BaMo(PO4)2 (P-1), neutral Mo vacancy by r2SCAN+U => change in total cell magnetization due to one vacancy 2 μB
strontium yttrium oxide (#62), neutral O vacancy (VO) by r2SCAN => change in total cell magnetization due to one vacancy 0.00 μB
antiperovskite Mg3AsN (#221), neutral N vacancy (VN) by r2SCAN+rVV10 (remark: unsure) => change in total cell magnetization due to one vacancy 0.00 μB
K2Bi8Se13 (#12), neutral Se vacancy (VSe) by r2SCAN => change in total cell magnetization due to one vacancy 0.00 μB